| Crystal | Space group | Method | Theoretical VBM–CBM gap [eV] |
|---|---|---|---|
| AlRhO2 | P63/mmc | HSE06 | 0.00 |